Computed values

Ag substituting for Al at the Σ3 (111)[1-10] symmetric tilt grain boundary in CsCl-type RuAl, 1.62 solute atoms per nm² by GGA-PBEsol (remark: not checked against measurements) -> segregation energy from the same sort of site in bulk RuAl (negative if bound) (most stable site) -1.14 eV